According to DFT (r2SCAN), N2Ti15 [P-1] has a ΔEf of -0.49 eV/atom. At the DFT (r2SCAN) level, BaMgMn4As4 [I-4m2] shows a ΔEf of -0.77 eV/atom. According to DFT (r2SCAN), IrSmSr [Cmcm] has a ΔEf of -0.45 eV/atom. According to r2SCAN+D4, (C4H6O4)(Br2) [P-1] has a ΔEf of -0.51 eV/atom.